First-principles data

gas-phase dissociation MoCl2(OMe)⁻ → MoCl2⁻ + OCH3 | ωB97M-V//ωB97X-D3(BJ) (remark: not checked against measurements) | dissociation energy at 0 K 3.16 eV
bare Ru(0001), reaction Ru(acac)2(CO)2 → Ru(acac)(CO)2* + acac* (Ru(acac)2(CO)2 = bis(acetylacetonato)dicarbonylruthenium) at a full inhibitor layer of (dimethylamino)trimethylsilane (bound by SiMe3(NMe2) → SiC5H14N* + ½ H2; 1.9 per nm²), 1.57 nm² cell, gas at 10 Pa | transition-state theory on optB88-vdW//r2SCAN+rVV10 (remark: not checked against measurements; from a constrained structure, not a true saddle; the inhibitors move aside, over an unknown barrier; the product can fall back, so it assumes a further step that takes 1 s; with estimated vibrations) | log10 of the net rate per site in s⁻¹, ignoring competing reactions (150 °C) -9.9 | log10 of the net rate per site in s⁻¹, ignoring competing reactions (250 °C) -11.1 | log10 of the net rate per site in s⁻¹, ignoring competing reactions (350 °C) -11.8
anatase-based superlattice with TiO2 and SnO2 layers parallel to the (001) plane, 1 and 1 cation planes in turn, stress-free, space group I-4m2 | GGA-PBEsol (remark: not checked against measurements) | calculated band gap 2.41 eV
a vacancy of Al paired with O in place of N at the 180° domain wall on (11-20) in wurtzite AlN, the armchair inversion boundary, charge -2, defect at (0.333, 0.667, 0) and (-0.333, 0.333, 0) of the non-polar parent's cell, one defect per 107 Å² of wall, wall moving held flat | HSE06 on r2SCAN+rVV10 geometries (remark: not checked against measurements) | barrier for the same area of wall without the defect 2.017 eV
gaseous Si(OtBu)2, name: bis(tert-butoxo)silicon | ωB97M-V//ωB97X-D3(BJ) | Si 3s share of the orbital emptied by vertical ionization 36 % | Si 3p share of the orbital emptied by vertical ionization 25 % | O 2p share of the orbital emptied by vertical ionization 24 % | C 2p share of the orbital emptied by vertical ionization 8 % | root-mean-square radius of the orbital emptied by vertical ionization 1.8 Å
CHCHCH adsorbed on Si-terminated MnP-type RhSi(011) (axes b < a < c) | rev-vdW-DF2 (remark: this method missed its lab check) | formation energy (against CH4(g) and H2(g)) 3.08 eV
3C-SiC (F-43m) with B on 6.25% of the Si sites (3.0×10²¹ cm⁻³), periodic array of neutral dopants, at the undoped r2SCAN lattice, no spin-orbit coupling | TASK on r2SCAN geometries (remark: the same calculation in HSE06 missed its lab check) | optical effective mass of the holes 0.684 m_e | unscreened plasma energy 2.47 eV
adlayer of dmap on Si-terminated NiSi2(111), 1.15 nm² cell, dmap: 1-dimethylamino-2-propoxide | rev-vdW-DF2 (remark: not checked against measurements) | mean formation energy per adsorbate (0.9 per nm², against CH4(g), H2O(g), NH3(g) and H2(g)) 2.63 eV | mean formation energy per adsorbate (1.7 per nm², against CH4(g), H2O(g), NH3(g) and H2(g)) 2.64 eV | mean formation energy per adsorbate (2.6 per nm², against CH4(g), H2O(g), NH3(g) and H2(g)) 2.79 eV | mean formation energy per adsorbate (3.5 per nm², against CH4(g), H2O(g), NH3(g) and H2(g)) 3.12 eV | mean formation energy per adsorbate (4.3 per nm², against CH4(g), H2O(g), NH3(g) and H2(g)) 3.43 eV | mean formation energy per adsorbate (5.2 per nm², against CH4(g), H2O(g), NH3(g) and H2(g)) 3.80 eV
hydroxyl-terminated monoclinic HfO2(-111) with 2.3 terminal and 2.3 bridged OH per nm², band of the bend of OH bonded to two Hf (the highest in wavenumber of 4 such; one mode per cell) at the reacting site after the step O-H* + SiMe3(NMe2) → O-SiMe3* + HNMe2, 1.3 nm² cell | GGA-PBEsol (remark: not checked against measurements; the product may have lower forms) | infrared intensity (per cell, field normal to the surface) 0.8 km/mol
Au (space group Fm-3m), Cd_Au at the (111) intrinsic stacking fault | r2SCAN (VASP) | Bader charge of Cd (on the site nearest the fault plane) 0.7 e | shortest Cd-Au distance (on the site nearest the fault plane) 2.922 Å | displacement of Cd off its site (on the site nearest the fault plane) 0.01 Å | Bader charge of Cd (far from the fault) 0.7 e | shortest Cd-Au distance (far from the fault) 2.922 Å | displacement of Cd off its site (far from the fault) 0.00 Å
initially bare bixbyite In2O3(111), after replacing 3.4 O per nm² by S, 1.78 nm² cell | rev-vdW-DF2//r2SCAN+rVV10 | shift of the vacuum level from the unmodified surface (against the potential deep in the slab) 0.48 eV
gas-phase bond fission of MoO2HCl yielding Mo(O)HCl + O | ωB97M-V//ωB97X-D3(BJ) (remark: not checked against measurements; unsure, as CCSD(T) disagrees) | bond dissociation energy at 0 K 6.03 eV
Si(111), with one H on each top Si atom, etch step (*Si)SiF3 + F2(g) → *SiF + SiF4(g) (F2 breaking the last Si-Si back bond), 1.15 nm² cell | rev-vdW-DF2//r2SCAN+rVV10 (remark: not checked against measurements) | reaction energy (from the separated reactants to the separated products) -7.50 eV
wurtzite GaN (space group P63mc), interstitial Ti, charge +3, spin 1/2, about Cs symmetry, nucleus: Ga with 4 N at 1.91 to 2.01 Å, 2.81 Å from the atom with the most spin | DD-PBE0 on HSE06 geometries | quadrupole coupling eQVzz/h of ⁶⁹Ga 24.9 MHz | net spin on the atom (in its Voronoi cell) 0.007 electrons
WSi2 (space group I4/mmm), Mo migration by the interstitial mechanism | r2SCAN meta-GGA | Bader charge of Mo (at the transition state) -0.81 e | magnetic moment of Mo (at the transition state) 0.0 μB | relaxation volume (at the transition state) 28.6 Å³ | shortest Mo-Si distance (at the transition state) 2.11 Å | shortest Mo-W distance (at the transition state) 2.48 Å
the reaction SiH2I2* → SiHI2* + H* on Si-terminated CoSi2(111) | harmonic transition-state theory on r2SCAN+rVV10//rev-vdW-DF2 (remark: the same calculation in rev-vdW-DF2 missed its lab check on barriers; the saddle is mainly another motion than the bond's breaking) | log10 of the forward rate constant in s⁻¹ (200 °C) 9.7 | log10 of the forward rate constant in s⁻¹ (300 °C) 10.2 | log10 of the forward rate constant in s⁻¹ (400 °C) 10.5 | log10 of the backward rate constant in s⁻¹ (300 °C, per site at unit coverages) -2.1 | log10 of the reaction probability per collision from the gas (300 °C) -2.4